First-principles data

We ran DFT (PBEsol) on cobalt at the copper position in S-phase MgCuAl2 (on 1 of 8 sublattice sites) and found that its D(E) averaged from about 0.4 eV below to about 0.4 eV above E_F is 0.315 states/eV per atom.

We ran DFT (PBE) on ScGa2Al3N6 (space group No. 8) (remark: doubtful: it includes the strain energy of another functional's geometry) and found that its ΔE_f is -1.0 eV atom⁻¹.